Calculated properties

crystal  symmetry  functional  result
Y4ZnIn  P4/mmm  DFT (r2SCAN)  electrons per atom (filled shells, Y 4d) 2.1; band centre from the Fermi level (filled shells, Y 4d) -1.26 eV; electrons per atom (filled shells, Zn 3d) 9.9; band centre from the Fermi level (filled shells, Zn 3d) -7.10 eV; electrons per atom (filled shells, In 5s) 1.2; band centre from the Fermi level (filled shells, In 5s) -5.68 eV
Cr3GeN  P-421m  DFT (r2SCAN)  electrons per atom (filled shells, N 2p) 4.3; band centre from the Fermi level (filled shells, N 2p) -5.69 eV
RbTaV2O8  Pnma  DFT (r2SCAN)  electrons per atom (filled shells, O 2p) 4.8; band centre from the valence band top (filled shells, O 2p) -1.94 eV
Pr2Mn2O3Se2  I4/mmm  DFT (r2SCAN)  electrons per atom (filled shells, Pr 5d) 1.3; band centre from the valence band top (filled shells, Pr 5d) -4.04 eV; electrons per atom (filled shells, Mn 3d) 5.3; band centre from the valence band top (filled shells, Mn 3d) -3.21 eV; electrons per atom (filled shells, O 2p) 4.9; band centre from the valence band top (filled shells, O 2p) -4.01 eV
La2RuRhB2N2  P-4m2  DFT (r2SCAN)  electrons per atom (filled shells, La 5d) 1.6; band centre from the Fermi level (filled shells, La 5d) -3.25 eV; electrons per atom (filled shells, La 4f) 0.2; band centre from the Fermi level (filled shells, La 4f) -2.44 eV; electrons per atom (filled shells, Ru 4d) 7.3; band centre from the Fermi level (filled shells, Ru 4d) -2.19 eV
NaIn5I6  C2/m  r²SCAN+rVV10  electrons per atom (filled shells, In 5s) 1.9; band centre from the valence band top (filled shells, In 5s) -3.27 eV; electrons per atom (filled shells, In 5p) 1.0; electrons per atom (filled shells, I 5p) 5.3; band centre from the valence band top (filled shells, I 5p) -2.70 eV
Fe3F8·2H2O  P-1  r²SCAN+U  electrons per atom (filled shells, Fe 3d) 5.7; band centre from the valence band top (filled shells, Fe 3d) -6.45 eV; electrons per atom (filled shells, O 2p) 5.1; band centre from the valence band top (filled shells, O 2p) -5.63 eV; electrons per atom (filled shells, H 1s) 0.3; band centre from the valence band top (filled shells, H 1s) -8.72 eV
BaCuVS3  Cmcm  DFT (r2SCAN)  electrons per atom (filled shells, Ba 5p) 6.0; band centre from the Fermi level (filled shells, Ba 5p) -13.17 eV; electrons per atom (filled shells, Cu 3d) 9.6; band centre from the Fermi level (filled shells, Cu 3d) -2.61 eV; electrons per atom (filled shells, V 3d) 3.6; band centre from the Fermi level (filled shells, V 3d) -1.96 eV